First-principles data

When the reaction [C4H7O]* + Hf(NEtMe)4 → NEtMe* + [C4H7O]Hf(NEtMe)3* (Hf(NEtMe)4 = tetrakis(ethylmethylamido)hafnium) at a full inhibitor layer of butanal (bound by butanal → C4H7O* + ½ H2; 3.8 per nm²), less one molecule per cell, on clean (0001) facet of Ru (in-plane cell area 1.57 nm²) is calculated with optB88-vdW//r²SCAN+rVV10 (remark: not checked against measurements), the E_TS relative to the separated reactants is -0.17 eV, the activation energy E_a referenced to the adsorbed state is 1.19 eV and the ΔE_rxn (separated reactants → adsorbed products) is -1.48 eV.

When the reaction O-[C4H12NSi]* + Ti(NMe2)4 → O-Ti(NMe2)3* + [C4H12NSi]NMe2 (Ti(NMe2)4 = tetrakis(dimethylamido)titanium) at a full inhibitor layer of bis(dimethylamino)dimethylsilane (bound by SiMe2(NMe2)2 + H* → SiC4H12N* + C2H7N; 2.1 per nm²), less one molecule per cell, on amorphous SiO2 with 4.1 OH per nm² (1.45 nm² cell) is calculated with HSE06-D3(BJ)//r²SCAN+rVV10 (remark: not checked against measurements; a higher saddle may lie on the way; an unconfirmed saddle; one patch of a glass that a learned potential made; the reference layer relaxed to a lower form; the slab has a lower form), the E_TS relative to the separated reactants is 0.85 eV and the activation energy E_a referenced to the adsorbed state is 1.67 eV.

We ran r²SCAN+rVV10 on the reaction N-H* + Mo(NtBu)2(NMe2)2 → N-Mo(NtBu)2(NMe2)* + HNMe2 (Mo(NtBu)2(NMe2)2 = bis(tert-butylimido)bis(dimethylamido)molybdenum) at a full inhibitor layer of acetic acid (bound by AcOH + NH2* → C2H3O2* + NH3; 4.3 per nm²) on a-Si3N4 with 4.3 NH2/nm² and 4.3 NH/nm² (in-plane cell area 1.16 nm²) (remark: not checked against measurements; an unconfirmed saddle; its edge-sharing tetrahedra may be unusually reactive; one patch of a glass that a learned potential made; the slab has a lower form) and found that its E_TS relative to the separated reactants is 1.22 eV and its ΔE_TS = E_TS(with inhibitor) − E_TS(without inhibitor), best site on each surface is 1.64 eV.